L12 NbZn₃ / WC / average DOS within approximately ±0.2 eV of the Fermi level 0.350 states/eV per atom / mean magnitude of the group velocity on the Fermi surface 5.456 10⁵ m/s
intermetallic BaZn₂InSn (I4̄m2), keeping the BaAu₂InSn lattice / r²SCAN / average DOS within approximately ±0.2 eV of the Fermi level 0.364 states/eV per atom / polarization-averaged intraband plasma energy 4.862 eV / unscreened plasma energy in the basal plane 5.525 eV / ħω_p,c 3.139 eV / (ρλ)_avg over directions 17.54 10⁻¹⁶ Ω m² / ρ_0λ within the basal plane 14.24 10⁻¹⁶ Ω m²